Simulation summary

formula	symmetry	system	expt.	functional	remark	calculated VBM–CBM gap [eV]
(010) Al2Ni2CoTi surface	Cmmm, #65	slab thickness = 18.6 Å	-	PBEsol+DMFT	-	0.00
(110) ordered Hf0.8Zr0.2Fe surface	P4/mmm, #123	slab thickness = 8.8 Å	-	r²SCAN	-	0.00
(110) AlPtRuTi surface	P4mm, #99	slab thickness = 11.1 Å	-	HSE	-	0.00
(110) rutile ruthenia surface	-	slab thickness = 12.6 Å	bulk RuO2 (rutile, P42/mnm): band gap 0 eV (metallic, no gap)	HSE	-	0.00
(010) SbAlTe3 surface	P2_1/m, #11	slab thickness = 6.1 Å	-	HSE12s	-	1.41
(101) Ga4La9 surface	I4/m, #87	slab thickness = 14.0 Å	-	GGA-PBEsol	-	0.00
(100) AuPd8 surface	I4/mmm, #139	slab thickness = 8.3 Å	-	HSE	-	0.00
AuBa2S2Cl	C2/m, #12	-	-	HSE	doubtful: the cells may differ in a second way, such as a distortion that only some of them made, so their differences needn't come from the stated change	3.41